rhombohedral BrCa4HP2 (R-3m)
functional: r²SCAN
mean electron effective mass: 0.63 electron masses

orthorhombic Bi2O6W (Aea2)
functional: r²SCAN
remark: doubtful
mean electron effective mass: 2.21 electron masses

Mn2GeBr6 (C2/m)
functional: HISS
mean electron effective mass: 0.59 electron masses

epsilon-Bi2O3
functional: r²SCAN+D3(BJ)
mean electron effective mass: 0.61 electron masses

trigonal ordered Ga0.5Al0.5As (P3m1)
functional: r²SCAN+SOC
mean electron effective mass: 0.13 electron masses

monoclinic Cu2KRb3Sb2 (Pm), uniaxially strained by -3.6% along [100]
functional: r²SCAN
mean electron effective mass: 0.48 electron masses

CI3F (Pnma), at 4.5 GPa
functional: r²SCAN+D3(BJ)
remark: doubtful
mean electron effective mass: 1.24 electron masses

NiCu2Mn2O6 (R3)
functional: HSE
remark: doubtful
mean electron effective mass: 1.42 electron masses

trigonal HfS8SnTi2 (P3m1), P = 3 GPa
functional: r²SCAN+D3(BJ)
mean electron effective mass: 0.97 electron masses

rhombohedral Be2MgS5Zn2 (R3m)
functional: r²SCAN
mean electron effective mass: 0.43 electron masses

orthorhombic MgN4Sc2Sn (Pmm2)
functional: optB88-vdW
mean electron effective mass: 0.19 electron masses

trigonal Mg2SSe3Sn2 (P3m1)
functional: GLLB-SC
mean electron effective mass: 0.56 electron masses

rhombohedral F3H3Mo (R3m), P = 8 GPa
functional: DFT-LDA
mean electron effective mass: 2.47 electron masses

Ba4Bi2S (I4/mmm)
functional: GGA-PBEsol
mean electron effective mass: 0.09 electron masses

Ga2Te5 (I4/m), +2.25% shear strain between [001] and [100]
functional: HSE
remark: doubtful
mean electron effective mass: 0.20 electron masses

orthorhombic AsCu2K4Sb (Amm2), [100] axis strained by -3%, remaining dimensions unchanged
functional: GGA-PBEsol
mean electron effective mass: 0.37 electron masses